Computed values

With GGA-PBEsol, we obtain for a neutral missing Nb atom (v<sub>Nb</sub>) in orthorhombic Co1 Nb1 Ni1 Ru1 (Pmmm, No. 47) (32-atom simulation cell, with respect to the elemental phases) a formation energy of 4.21 eV.